Simulation summary

Compound & System & Theory & Remark & Zn 2p binding energy relative to the average for zinc in the defect-free film [eV] \\
\hline
melt-quenched amorphous InGaZnO$_4$ (quench rate 270 K/ps) & Zn atom (with a share of the trapped electrons; neighbours O at 1.90, 1.97 and 2.48 Å; nearest metal Zn at 2.68 Å; 1.4 Å from the defect) at an O vacancy (charge 0; the missing O was bonded to 1 In and 2 Zn; nearest metals Zn at 1.4 Å, In at 1.7 Å, Zn at 1.8 Å, In at 3.2 Å and Zn at 3.5 Å) & r²SCAN ΔSCF & not checked against measurements; a learned potential made the glass; the structure isn't a minimum in HSE06 & 0.46 \\